Compound & Case & Method & WBI of the Zr–N bond to the leaving group & Bond order (Wiberg) of the nascent Zr–O bond \\
\hline
first transition state in the aqueous cleavage of the Zr-N bond of ZrF3-NHZr(OH)3 (a cluster model of the oxidised surface of a nitride of Zr) by H2O2 (keeping its O-O bond) & 3 further explicit waters, etchant at 1 mol/L, a path on which the metal first binds the new group; at this point: Zr-O forms & ωB97M-V/SMD//B3LYP-D4 & 0.56 & 0.07 \\